Computed values

Cu3Se2 (R32, No. 155), at p = 4 GPa by PBEsol -> density of states within about 0.2 eV of the Fermi level 0.785 states/eV per atom
MgZr3C (Pm-3m) by r2SCAN -> formation energy -0.44 eV/atom
AlB2-type MgB2 (P6/mmm, No. 191) by MACE-MPA-0 (machine-learned potential) (remark: without LO-TO splitting) -> highest zone-center phonon frequency 584 cm-1
USnS (P4/nmm, No. 129) by PBEsol -> volume 21.3 Å³/atom
NaReF6 (R-3m, No. 166) by PBEsol -> formation energy -2.28 eV/atom
Cd2GeSiP4 (I-4) by HSE06 (remark: doubtful: it includes the strain energy of another functional's geometry) -> formation energy -0.20 eV/atom
VW3S4Te4 (P3m1) by rVV10 -> volume 22.2 Å³/atom
Ba3RhC3N3 (P63/m), +0.8% uniaxial strain along [11-20] by PBEsol -> hole mass (harmonic mean over directions) 1.315 m_e, energy relative to the unstrained cell 0.212 meV/atom, uniaxial stress, positive in tension 0.509 GPa
ZrSi5C6 (P-4m2, No. 115) by PBEsol -> lowest optical phonon at the zone centre (negative if imaginary) 76.21 cm⁻¹
Sc2TiN3 (Cmmm) by PBEsol -> density of states within about 0.4 eV of the Fermi level 0.212 states/eV per atom, shear modulus (Hill average) 185.1 GPa, Young's modulus (Hill average) 441.4 GPa, Poisson's ratio (Hill average) 0.193, longitudinal speed of sound in a polycrystal 10.09 km/s, transverse speed of sound in a polycrystal 6.227 km/s
SrCaIr2O6 (C2/m, No. 12) by r2SCAN -> longitudinal speed of sound in a polycrystal 5.748 km/s, transverse speed of sound in a polycrystal 3.085 km/s, elastic Debye temperature 450.4 K
tetradymite-type Bi2Te2Se (R-3m, No. 166), +1.5% axial strain in the [11-20] direction by r²SCAN+D3(BJ) -> energy relative to the unstrained cell 1.304 meV/atom, uniaxial stress, positive in tension 0.842 GPa